Simulation summary

PBEsol run on (11-20) RuCuZn2 surface in R-3m, No. 166, 13.4 Å thick finished: computed band-gap energy = 0.0 eV
r2SCAN run on NiAgCu5 in I4mm, No. 107 finished: computed band-gap energy = 0.0 eV
HSE12s run on (11-20) IrCo4Ni3 surface in P3m1, No. 156, 6.3 Å thick finished: computed band-gap energy = 0.0 eV
HISS run on (100) TiIrCoGe surface in I-4m2, No. 119, 9.6 Å thick finished: computed band-gap energy = 0.0 eV
HSE06 run on Rh4BiP3S4 in R3, No. 146 finished: computed band-gap energy = 1.7 eV
HSEsol run on Sc2TiZn3 in P4/mmm, No. 123 finished: computed band-gap energy = 0.0 eV
HISS run on Sr2Ag2In, (101) slab, around 9 Å in thickness, indices relative to the ordered structure's axes, outermost Sr exchanged for Na finished: computed band-gap energy = 0.0 eV
HSEsol run on Pt2CuIn4 in R-3m, No. 166 finished: computed band-gap energy = 0.0 eV
r2SCAN run on (100) Mg4PdAl surface in I422, No. 97, 6.7 Å thick finished: computed band-gap energy = 0.0 eV
r2SCAN run on TaMn4Al3 in P4/mmm, (110) surface, 6.3 Å film finished: computed band-gap energy = 0.0 eV
LDA run on SrCaIn2Al2TeSe7 in P1, No. 1 finished: computed band-gap energy = 1.2 eV
SOGGA run on (110) L21 MnRu2Ga surface, 8.4 Å thick (remark: not the ground state) finished: computed band-gap energy = 0.0 eV
HSE06 run on (111) vacancy-ordered double perovskite Rb2ZrCl6 surface in Fm-3m, No. 225, 5.8 Å thick finished: computed band-gap energy = 5.2 eV
LDA run on WPtNi2 in I-4m2, No. 119 finished: computed band-gap energy = 0.0 eV
r2SCAN run on (101) MgNb2Ir3 surface in P4/mmm, No. 123, 11.3 Å thick finished: computed band-gap energy = 0.0 eV
PBEsol run on HfPdNiAl in P-6m2, No. 187 finished: computed band-gap energy = 0.0 eV
HSE06 run on (110) Zr3Te surface in P4/mmm, No. 123, 7.8 Å thick finished: computed band-gap energy = 0.0 eV
RS-DDH run on Sc3Al2As3Se3 in Pmm2, No. 25 finished: computed band-gap energy = 2.2 eV
HISS run on (010) Sr2ZnNBi surface in P21/m, No. 11, 6.3 Å thick finished: computed band-gap energy = 1.3 eV
HSE06 run on Pt2GeSn in Pmmn, (100) surface, 6.0 Å film finished: computed band-gap energy = 0.0 eV
r2SCAN run on (100) Ag3In surface in Pmmn, No. 59, 7.1 Å thick finished: computed band-gap energy = 0.0 eV
LDA run on InGaSeTe in P3m1, No. 156, two-dimensional crystal, 1L finished: computed band-gap energy = 0.4 eV
HLE16 run on (010) In4GaPAs4 surface in Cm, No. 8, 8.4 Å thick finished: computed band-gap energy = 1.5 eV
HSE06 run on In2Al3P3As2 in Imm2 finished: computed band-gap energy = 2.0 eV
HSE06 run on HfTa3Si2 in Fmm2, No. 42 finished: computed band-gap energy = 0.0 eV
r²SCAN+D3(BJ) run on (010) Sc6ZnAl5 surface in Cmmm, No. 65, 21.2 Å thick finished: computed band-gap energy = 0.0 eV
rev-vdW-DF2 run on Ag4TeO5 in I4/m, No. 87 finished: computed band-gap energy = 0.0 eV
optPBE-vdW run on Au5Cu, (010) slab, approximately 8 Å in thickness, {11-20}-oriented in the parent hexagonal frame, lithium in place of the outermost gold finished: computed band-gap energy = 0.0 eV
HSE06 run on Ni4AgPdSn8 in C2/m, No. 12 finished: computed band-gap energy = 0.0 eV
HSEsol run on MgPdGa in Pnma, No. 62 finished: computed band-gap energy = 0.0 eV
HSE06 run on (100) Co3Si surface in I4/mmm, No. 139, 3.5 Å thick finished: computed band-gap energy = 0.0 eV; vs observed: bulk Co3Si (phase not stated): band gap = 0 eV (metallic, no gap)
HSE06 run on FePt2 in I4/mmm, No. 139 finished: computed band-gap energy = 0.0 eV